DFT results

We ran rev-vdW-DF2 on an ordered monolayer of the phosphonic acid C11H25O3P (R-PO(OH)2 → RPO3H* + ½ H2, R = undecyl) on adsorbate-free Ta(110) surface (grafting density 5.21 molecules/nm², 2 per simulation cell) (remark: not checked against measurements) and found that its SAM formation energy per molecule vs the unfunctionalized surface and gas-phase precursor (negative if exothermic) is -3.82 eV, its energy change per unit area on reaction of the gas with the uncoated surface (negative if energy is released) is -19.9 eV/nm² and its bare-surface work function Φ0 is 5.02 eV.